First-principles data

HSE gives ordered Zr0.75Ti0.25O2 (P-43m, #215) (at a pressure of 2.5 GPa) a theoretical band gap of 5.24 eV. B3LYP gives Be2Mg3Se2Te3 (R3m, #160) (under biaxial strain of -2% in the (0001) plane) a theoretical band gap of 2.64 eV. MS-B86bl predicts that Ba4Ga3Si (Pmm2, #25) has a theoretical band gap of 0.00 eV. LDA gives Hg3Zn3S4Se2 (P3m1, #156) a theoretical band gap of 0.00 eV.